Computed values

Crystal & Symmetry & Theory & Absorption of a small sphere in water (400 to 700 nm) [μm²/μm³] & Absorption of a small sphere in water (700 to 1350 nm) [μm²/μm³] \\
\hline
Pt$_3$Si & P4/mbm & r2SCAN & 12 & 3.2 \\
ordered BiAs$_{0.5}$P$_{0.5}$ & R3m & r2SCAN+rVV10 & 5.8 & 2.4 \\
Fe$_6$IrGe & P4/mmm & r2SCAN & 15 & 4.3 \\
Ba2RhPdGe & P4/nmm & r2SCAN & 18 & 7.9 \\
GdPdTl & P-62m & r2SCAN & 16 & 5.5 \\
SrPt$_2$P & P6$_2$22 & r2SCAN & 17 & 6.0 \\
FeNi4 & I4/m & r2SCAN & 12 & 3.9 \\
Mg$_6$Pd$_7$Al$_{16}$ & Fm-3m & r2SCAN & 14 & 3.4 \\
Mg$_2$NiAs$_2$ & P6$_3$/mmc & r2SCAN & 19 & 8.5 \\
Ba$_2$TaOS$_3$ & Immm & r2SCAN & 3.4 & 9.6 \\
CuAg$_5$ & C2/m & r2SCAN & 44 & 0.42 \\
ScNiRhZn & F-43m & r2SCAN & 18 & 5.3 \\
Y$_4$ScZn$_5$ & P4/mmm & r2SCAN & 16 & 6.7 \\
InSb$_2$Te$_4$ & Cmcm & r2SCAN+rVV10 & 9.9 & 2.9 \\
Sr$_2$Pd$_5$Au$_{12}$ & R-3m & r2SCAN & 19 & 6.1 \\
ordered MgGa$_{4.5}$Al$_{0.5}$ & P4/mmm & r2SCAN & 2.8 & 0.67 \\